Calculated properties

Q: What does LDA give for Co4Ga (I4/m) (no spin)?
A: The electronic DOS in a window of about ±0.4 eV centered on the Fermi energy is 1.714 states/eV per atom.

Task: estimate the TASK result for YRhH6 (R-3m) (-3% uniaxial strain along [0001], other dimensions held).
Answer: theoretical lowest direct band-gap energy E_dir 2.873 eV